Computed values

a-Si2N2O, point defect S_N, mean value for the sites sampled by r²SCAN (remark: the same calculation in HSE06 failed its lab check in oxides; a learned potential made the glass) -> transition level ε(2+/+) measured from the VBM -0.58 eV, transition level ε(+/0) measured from the VBM 2.33 eV, transition level ε(0/-) measured from the VBM 1.78 eV, transition level ε(+/-) measured from the VBM 2.05 eV